Calculations on the point defect Ge_C× in Y₃GeC (Cmcm) (supercell of 30 atoms) with HSE06 yield an electronic DOS in a window of about ±0.4 eV centered on the Fermi energy of 0.551 states/eV per atom.

Calculations on Ti₃SnN (Cmcm) with HSE06 yield an electronic DOS in a window of about ±0.4 eV centered on the Fermi energy of 0.444 states/eV per atom.

Calculations on the point defect V_F× in SrRhF₆ (R-3m) (supercell of 24 atoms) with PBEsol yield an electronic DOS in a window of about ±0.4 eV centered on the Fermi energy of 0.640 states/eV per atom, a spin polarization near EF of -42.84 %, a total magnetization of the cell of 2 Bohr magnetons and a largest single-site spin moment (m_max) of 0.489 Bohr magnetons.

With PBEsol, we obtain for the point defect Li_Au in YPtAuIn (F-43m) (substitution level 1/8) an electronic DOS in a window of about ±0.4 eV centered on the Fermi energy of 0.463 states/eV per atom.

Calculations on MoSiC₂ (R3m) with revTPSS (remark: doubtful: the average over energy may be far from the value at the Fermi level itself, and can even change the other way) yield an electronic DOS in a window of about ±0.4 eV centered on the Fermi energy of 0.478 states/eV per atom.

With optPBE-vdW, we obtain for ordered Ta₀.₅Nb₀.₅Ni₃ (Cmmm) an electronic DOS in a window of about ±0.4 eV centered on the Fermi energy of 0.481 states/eV per atom.

Calculations on the point defect V_La× in La₂Au₃AgAl₄ (P-4m2) (supercell of 30 atoms) with HSE06 yield an electronic DOS in a window of about ±0.4 eV centered on the Fermi energy of 0.425 states/eV per atom.

Calculations on Mg2Pd5Al (Pbam) with HLE17 yield an electronic DOS in a window of about ±0.4 eV centered on the Fermi energy of 0.217 states/eV per atom.

With WC, we obtain for the point defect Rh_In in fluorite-type PtIn₂ (substitution level 1/16) (remark: doubtful) an electronic DOS in a window of about ±0.4 eV centered on the Fermi energy of 0.366 states/eV per atom.

With vdW-DF2, we obtain for Li substituting for Ag in Ag4In (I4/m) (3.12% Li) (remark: doubtful) an electronic DOS in a window of about ±0.4 eV centered on the Fermi energy of 0.292 states/eV per atom.

With r²SCAN+SOC, we obtain for the point defect Au_Pt in L12 Pt₃Sn (Pm-3m) (3.7% Au doping) an electronic DOS in a window of about ±0.4 eV centered on the Fermi energy of 0.278 states/eV per atom.

With r²SCAN+SOC, we obtain for Y₃As₂Bi (P-3m1) an electronic DOS in a window of about ±0.4 eV centered on the Fermi energy of 0.177 states/eV per atom.

Calculations on the point defect V_N× (site 2 of 5) in Nb₅WCN₅ (Cm) (supercell of 36 atoms) with r²SCAN+D3(BJ) yield an electronic DOS in a window of about ±0.4 eV centered on the Fermi energy of 0.238 states/eV per atom.

With N12, we obtain for ScHf₂Zn₉ (C2/m) an electronic DOS in a window of about ±0.4 eV centered on the Fermi energy of 0.650 states/eV per atom.

Calculations on the point defect Nᵢ× in LaAl₂Si₂ (P-3m1) (supercell of 45 atoms) with r²SCAN+SOC yield an electronic DOS in a window of about ±0.4 eV centered on the Fermi energy of 0.306 states/eV per atom.

Calculations on the point defect Zn_Pt in CaPtIn₅ (P4/mmm) (substitution level 1/4) with SG4 yield an electronic DOS in a window of about ±0.4 eV centered on the Fermi energy of 0.396 states/eV per atom.